IrMnY (Imma, orthorhombic)
functional: DFT-r2SCAN
depth of absorption at 30.4 nm by TDDFT: 13.8 nm
depth of absorption at 58.4 nm by TDDFT: 11.5 nm
reflectance at 30.4 nm by TDDFT: 1.92 %
reflectance at 58.4 nm by TDDFT: 5.5 %

(101̄)-oriented In₅Ni₂Sc₄ surface (P2/m, monoclinic), non-spin-polarized
functional: DFT-r2SCAN
work function: 4.47 eV

Ta3Si4 (I4/mmm)
functional: DFT-r2SCAN
energy of formation: -0.33 eV per atom

N₂Zr₅ (C2/c, monoclinic)
functional: DFT-r2SCAN
resistivity at 300 K: 96.8 μΩ cm

Li2ZnSiSe4 (I-42m)
functional: DFT-HSE06
calculated band gap: 2.87 eV

Sr3AsP2 (P-62m)
functional: strained cells' stresses (r²SCAN)
longitudinal modulus, as AMSET was given it: 82 GPa

BeS₅Zn₄ (I4̄, tetragonal)
functional: DFT-HSE06
calculated least direct gap: 3.88 eV

Ag₃Al₄ (R3̄m, rhombohedral)
functional: DFT-r2SCAN
phonon-limited resistivity at 300 K along the best direction: 5.86 μΩ cm

La₂Th₃ (R3̄m, rhombohedral)
functional: Ziman's formula (on r²SCAN's electron-phonon coupling, with PBEsol's spin-orbit correction)
rise of the phonon-limited resistivity with temperature at 300 K in r2SCAN, with any correction for spin-orbit coupling: 0.338 % per K

RbLiZnTe2 (I-4m2)
functional: DD-r²SCANH with spin-orbit coupling
excess of the least direct gap over the band gap by DD-r2SCANH: 0.00 eV

Au₄Y₃Zn₂ (Amm2, orthorhombic)
functional: DFT-r2SCAN
density: 10.51 g/cm³
energy above competing phases: 9 meV/atom
cohesive energy: 4.02 eV/atom
states at Fermi level: 0.58 per eV per atom

(211)-oriented Hf₂N surface (Pnnm, orthorhombic)
functional: DFT-r2SCAN
work function: 3.29 eV

SbTaZr (Pnma, orthorhombic)
functional: DFT-r2SCAN
bulk modulus: 149 GPa

Sb₃Te (Cmcm, orthorhombic)
functional: rev-vdW-DF2
volume: 31.3 Å³ per atom

ordered Bi₂Te₂.₅S₀.₅ (Cm, monoclinic)
functional: HSE06+D3
energy of formation: -0.26 eV per atom

BiCdO₃ (R3, rhombohedral)
functional: DFT-r2SCAN
density: 8.51 g/cm³
energy above competing phases: 22 meV/atom
cohesive energy: 3.53 eV/atom